| formula | space group | case | method | remark | result |
|---|---|---|---|---|---|
| Ca4Te3Se | Pm-3m | - | PBEsol | - | hole eff. mass (directional harmonic avg.) 0.313 mₑ; polycrystalline shear modulus in the Voigt-Reuss-Hill approximation 26.98 GPa; Young's modulus (Voigt–Reuss–Hill average) 66.82 GPa; maximum phonon frequency at Γ (simulation cell) 192.6 cm-1; ΔH_mix relative to CaSe (Fm3̄m) and CaTe (Fm3̄m) 31.72 meV atom⁻¹; Poisson's ratio (Hill) 0.239 |
| monoclinic Ge1 P2 Si1 | No. 8 | - | PBE+D3(BJ) | - | hole eff. mass (directional harmonic avg.) 0.312 mₑ |
| InAlO3 | R32 | - | PBE | doubtful | hole eff. mass (directional harmonic avg.) 1.856 mₑ |
| orthorhombic Hf1 O9 Sr3 Ti1 Zr1 | No. 38 | - | RPBE | - | hole eff. mass (directional harmonic avg.) 1.500 mₑ |
| α-diarsenic tritelluride | No. 12 | sheet, layer count 2 | PBE+D3(BJ) | - | hole eff. mass (directional harmonic avg.) 0.168 mₑ |
| cubic Ca1 H6 Os1 Sr1 | No. 216 | - | PBEsol | doubtful | hole eff. mass (directional harmonic avg.) 6.541 mₑ |
| monoclinic Al1 Ga2 O12 P3 | No. 5 | - | PBE | doubtful | hole eff. mass (directional harmonic avg.) 5.162 mₑ |
| Sc2GaIn3N6 | C2/m | - | PBEsol | doubtful | hole eff. mass (directional harmonic avg.) 0.485 mₑ |
| cubic F8 Pb1 Sn3 | No. 221 | - | PBE | - | hole eff. mass (directional harmonic avg.) 2.968 mₑ |
| orthorhombic Ge1 O8 Sn1 Zr2 | No. 71 | - | LDA | - | hole eff. mass (directional harmonic avg.) 1.637 mₑ; maximum phonon frequency at Γ (simulation cell) 785.7 cm-1 |
| trigonal Ga2 Lu1 O6 Sc1 | No. 164 | - | PBEsol | doubtful | hole eff. mass (directional harmonic avg.) 1.060 mₑ |
| HfZrSn4S8Se4 | Cm | - | r²SCAN+D3(BJ) | - | hole eff. mass (directional harmonic avg.) 0.355 mₑ; ΔH_mix relative to HfSn₂S₄Se₂ (P3m1) and ZrSn₂S₄Se₂ (P3m1) 0.027 meV atom⁻¹ |
| CdZn3O4 | Amm2 | - | PBEsol | doubtful: the gap is so narrow that the bands may be inverted | hole eff. mass (directional harmonic avg.) 0.189 mₑ |
| monoclinic Hf1 Pt1 S2 Se2 | No. 6 | sheet, layer count 1 | rev-vdW-DF2 | - | hole eff. mass (directional harmonic avg.) 0.317 mₑ |
| SrCH2O3Cl | C2/m | - | PBEsol | doubtful | hole eff. mass (directional harmonic avg.) 5.091 mₑ |
| hexagonal boron nitride | No. 187 | sheet, layer count 1 | LDA | - | hole eff. mass (directional harmonic avg.) 0.625 mₑ |